Calculated properties

Q: What does DFT (r2SCAN) give for Li2MnZrSe4 (P2/m, monoclinic) (remark: not the ground state)?
A: The unit-cell parameter a is 6.682 angstrom, the lattice parameter b is 3.851 angstrom and the cell length c is 6.762 angstrom.